Q: What does DFT-HSE06 give for $\mathrm{Ir_{Hf}}$ in monoclinic HfO$_{2}$ in P2$_{1}$/c, monoclinic (μ$_{tot}$(q = -4) = 1 μB, μ$_{tot}$(q = -5) = 0 μB, q = -4 in a metastable atomic configuration) (remark: it has rearranged away from the named sites; one charge is never the lowest (negative U))?
A: The configuration-coordinate difference ΔQ between the q = -4 and q = -5 equilibrium geometries is 3.72 amu^½ Å and the max. atomic displacement, -4/-5 is 0.17 Å.

Q: What does HISS give for $\mathrm{Pt_{Si}}$ in β-Si$_{3}$N$_{4}$ in P6$_{3}$/m, hexagonal (total spin moment of 0 μB in the -2 charge state and 1 μB in the -3 charge state) (remark: the spin is unsure)?
A: The configuration-coordinate difference ΔQ between the q = -2 and q = -3 equilibrium geometries is 4.35 amu^½ Å and the max. atomic displacement, -2/-3 is 0.58 Å.

Q: What does DD-r²SCAN give for $\mathrm{Au_{Si}}$–$\mathrm{Al_{Si}}$ in Si-I (total spin moment of 1 μB in the -1 charge state and 0 μB in the -2 charge state)?
A: The configuration-coordinate difference ΔQ between the q = -1 and q = -2 equilibrium geometries is 2.17 amu^½ Å and the max. atomic displacement, -1/-2 is 0.11 Å.

Task: estimate the DFT-r2SCAN result for $\mathrm{B_{Ga}}$ in wurtzite GaN in P6$_{3}$mc, hexagonal (total spin moment of 1 μB in the +1 charge state and 0 μB in the 0 charge state) (remark: one charge would lose its carrier to a band).
Answer: configuration-coordinate difference ΔQ between the q = +1 and q = 0 equilibrium geometries 3.72 amu^½ Å and max. atomic displacement, +1/0 0.53 Å

Task: estimate the DFT-r2SCAN result for $\mathrm{V_{Si}}$–$\mathrm{V_{O}}$ in low quartz (SiO$_{2}$) (μ$_{tot}$(q = +2) = 0 μB, μ$_{tot}$(q = +1) = 1 μB, q = +1 in a metastable atomic configuration) (remark: one charge is never the lowest (negative U); an unsure charge correction).
Answer: configuration-coordinate difference ΔQ between the q = +2 and q = +1 equilibrium geometries 3.51 amu^½ Å and max. atomic displacement, +2/+1 0.49 Å

Q: What does DD-r²SCAN give for $\mathrm{H_{i}}$–$\mathrm{P_{Si}}$ in 4H-SiC (hexagonal Si site, spin moment 0 μB in charge state +2 and 1 μB in charge state +1, metastable in charge state +2) (remark: one charge is never the lowest (negative U); the pair isn't bound at some charges)?
A: The configuration-coordinate difference ΔQ between the q = +2 and q = +1 equilibrium geometries is 4.06 amu^½ Å and the max. atomic displacement, +2/+1 is 1.38 Å.